crystal	symmetry	method	result
BaEuSi4	P-3m1	r2SCAN meta-GGA	maximum local magnetic moment 6.75 μ_B; magnetization 0.00 T; abs(P(EF)) 0.0 %; ferromagnetic stabilization energy relative to the lowest competing magnetic order -2 meV per magnetic atom
Br3 Ga1 Se6	#12	r2SCAN+D4	theoretical Eg (direct) 1.93 eV
As2 Ca1 Cu2 Mg1	#166	HSE06 hybrid DFT	theoretical E_gap 0.31 eV
Cl1 Cs1 F4	#71	r2SCAN+rVV10	density 3.78 g/cm3; ΔE vs. competing phases -66 meV per atom; cohesive energy of the solid 2.56 eV/atom
Ag1 O6 Os1 U1	#4	r2SCAN meta-GGA	formation energy per atom -1.87 eV/atom
Gd12Ru2Cu3Ag2	Imm2	r2SCAN meta-GGA	V/N 25.8 Å³/atom
F8 Mo2 Sn1	#8	r2SCAN+U	formation energy per atom -2.67 eV/atom
Fe2 Ga1 Mo1 O6	#146	r2SCAN+U	ΔE vs. competing phases 45 meV per atom